DFT results

* ZnIr2Mg2 (space group P4/mbm, tetragonal): DFT-r2SCAN heat of formation -0.34 eV/atom